Calculated properties

Crystal & Symmetry & Method & Lowest zone-centre optic mode frequency (negative when imaginary) [cm-1] \\
\hline
Ag2ScAlS2Te2 & C2, no. 5 & PET-MAD-S 1.6 (machine-learned potential) & 23.24 \\
Eu2In6Cd & P-3m1, no. 164 & PBEsol & 33.85 \\